Task: estimate the DD-PBE0 on HSE06 geometries result for the Ir<sub>i</sub> defect in zinc-blende gallium monoarsenide (charge +2, spin 1/2, about Cs symmetry, nucleus: Ir with 4 As at 2.42 to 2.46 Å and 1 Ga at 2.43 Å, part of the defect and with the most spin) (remark: transition-metal guests' couplings missed their lab check; the orbital term is left out, and may be large; the isotropic part lacks core polarization).
Answer: anisotropic ¹⁹³Ir hyperfine constant b (A∥ = a + 2b) 16.7 MHz

Task: estimate the DD-PBE0 on HSE06 geometries result for the Ir<sub>Al</sub> defect in α-aluminum(III) oxide (No. 167) (charge -1, spin 1/2, about C1 symmetry, nucleus: Ir with 6 O at 2.04 to 2.27 Å, part of the defect and with the most spin) (remark: transition-metal guests' couplings missed their lab check; the orbital term is left out, and may be large; the isotropic part lacks core polarization).
Answer: anisotropic ¹⁹³Ir hyperfine constant b (A∥ = a + 2b) 20.7 MHz